First-principles data

1. NiMn2S4 (Fd-3m, no. 227): PET-OMat-S (machine-learned potential) V/N 15.7 Å³/atom
2. Nb2NiCo3 (P63/mmc): LDA theoretical bandgap energy 0.00 eV
3. TaN (P63mc): SCAN (remark: doubtful: it includes the strain energy of another functional's geometry) heat of formation -0.87 eV atom⁻¹ [measured: TaN (phase not stated): formation enthalpy = -58.2 kcal/mol (298 K)]
4. cubic perovskite yttrium orthoaluminate, at 15 GPa: GGA-PBE unit-cell edge length a 3.633 Å, volumetric mass density 5.674 g/cc, average nearest-neighbor distance ⟨dNN⟩ 1.967 Å, distance from oxygen to the closest atom in its first coordination shell 1.817 Å, distance from O to its farthest first-shell neighbor 1.817 Å, volumetric strain -6.299 % [measured: YAlO3 (perovskite, Pnma) at ambient pressure: density = 5.35 g/cm³ (from unit-cell volume)]